First-principles data

Within r2SCAN, Pd3Sn in Pmmn is found to have a Pd 4d PDOS at EF (states/eV/Pd atom) of 0.27, a Sn 5s PDOS at EF (states/eV/Sn atom) of 0.072 and a Sn 5p PDOS at EF (states/eV/Sn atom) of 0.39.
Within r2SCAN+rVV10, C12H12BrIO2 in P-1, #2 is found to have an energy separation ΔE to the next valence band of 0.00 eV.
Sc4OsHg3 in P4/mmm, #123 was studied in r2SCAN, where its unscreened Drude plasma energy equals 4.54 eV, its lowest principal unscreened plasma frequency equals 4.47 eV, its energy of the lowest-lying plasmon equals 12.84 eV, its solar absorptivity of the opaque material equals 48 %, its daylight transmittance of a 10 nm film equals 26 % and its hyperbolic bandwidth equals 0.00 eV.
KCd2AcF8 in I-4m2, #119 was studied in HSE06, where its calculated minimum direct energy gap equals 6.44 eV, its calculated SOC-corrected band gap equals 6.29 eV and its calculated minimum direct band gap with spin-orbit coupling equals 6.43 eV.